First-principles data

Cu3BiSe4 in P-43m
functional: PBEsol
formation energy: -0.2 eV/atom

FeCo2Ni5 in Cmmm
functional: PBEsol
formation energy: 0.0 eV/atom